DFT results

Ag2MgP2S6 in C2/c by r2SCAN -> B/G ratio 2.05, speed of sound (longitudinal) 3.84 km s⁻¹, v_t 2.09 km s⁻¹, average sound velocity 2.33 km s⁻¹, Debye temperature (Θ_D) 250 K, minimum phonon thermal conductivity 0.58 W m-1 K-1
NiCoO3 in P-1 by r2SCAN+U -> B/G ratio 1.92, speed of sound (longitudinal) 7.64 km s⁻¹, v_t 4.24 km s⁻¹, average sound velocity 4.72 km s⁻¹, Debye temperature (Θ_D) 672 K, minimum phonon thermal conductivity 2.1 W m-1 K-1
La2NiPt in P21/m by r2SCAN (remark: metallic, and in good metals electrons carry most of the heat) -> B/G ratio 4.22, speed of sound (longitudinal) 3.24 km s⁻¹, v_t 1.38 km s⁻¹, average sound velocity 1.56 km s⁻¹, Debye temperature (Θ_D) 160 K, minimum phonon thermal conductivity 0.40 W m-1 K-1
Ba8Fe8O21 in P1 by r2SCAN+U -> B/G ratio 2.00, speed of sound (longitudinal) 5.39 km s⁻¹, v_t 2.95 km s⁻¹, average sound velocity 3.29 km s⁻¹, Debye temperature (Θ_D) 403 K, minimum phonon thermal conductivity 1.1 W m-1 K-1
La3CoSi3 in C2/m by r2SCAN (remark: metallic, and in good metals electrons carry most of the heat) -> B/G ratio 1.61, speed of sound (longitudinal) 4.49 km s⁻¹, v_t 2.62 km s⁻¹, average sound velocity 2.90 km s⁻¹, Debye temperature (Θ_D) 302 K, minimum phonon thermal conductivity 0.66 W m-1 K-1
barium pyroborate (Ba2B2O5) in P21/c by r2SCAN -> B/G ratio 2.99, speed of sound (longitudinal) 4.51 km s⁻¹, v_t 2.17 km s⁻¹, average sound velocity 2.44 km s⁻¹, Debye temperature (Θ_D) 288 K, minimum phonon thermal conductivity 0.77 W m-1 K-1
Y3Mg3PtCuAl in P-6 by r2SCAN (remark: metallic, and in good metals electrons carry most of the heat) -> B/G ratio 2.27, speed of sound (longitudinal) 4.53 km s⁻¹, v_t 2.39 km s⁻¹, average sound velocity 2.67 km s⁻¹, Debye temperature (Θ_D) 283 K, minimum phonon thermal conductivity 0.66 W m-1 K-1
YSc2Al3 in P4/mmm by r2SCAN (remark: metallic, and in good metals electrons carry most of the heat) -> B/G ratio 1.70, speed of sound (longitudinal) 6.18 km s⁻¹, v_t 3.55 km s⁻¹, average sound velocity 3.94 km s⁻¹, Debye temperature (Θ_D) 429 K, minimum phonon thermal conductivity 0.99 W m-1 K-1
double perovskite Ca2CrSbO6 by r2SCAN+U -> B/G ratio 1.78, speed of sound (longitudinal) 7.81 km s⁻¹, v_t 4.43 km s⁻¹, average sound velocity 4.93 km s⁻¹, Debye temperature (Θ_D) 650 K, minimum phonon thermal conductivity 1.8 W m-1 K-1
Y2Pt4AgAl3 in P-4m2 by r2SCAN (remark: metallic, and in good metals electrons carry most of the heat) -> B/G ratio 4.16, speed of sound (longitudinal) 4.17 km s⁻¹, v_t 1.78 km s⁻¹, average sound velocity 2.01 km s⁻¹, Debye temperature (Θ_D) 226 K, minimum phonon thermal conductivity 0.61 W m-1 K-1
Y6Rh2Te3S in C2/m by r2SCAN+rVV10 (remark: metallic, and in good metals electrons carry most of the heat) -> B/G ratio 2.00, speed of sound (longitudinal) 4.42 km s⁻¹, v_t 2.42 km s⁻¹, average sound velocity 2.70 km s⁻¹, Debye temperature (Θ_D) 271 K, minimum phonon thermal conductivity 0.59 W m-1 K-1
FrVOCl4 in C2 by r2SCAN+U+rVV10 -> B/G ratio 2.27, speed of sound (longitudinal) 2.36 km s⁻¹, v_t 1.24 km s⁻¹, average sound velocity 1.39 km s⁻¹, Debye temperature (Θ_D) 137 K, minimum phonon thermal conductivity 0.30 W m-1 K-1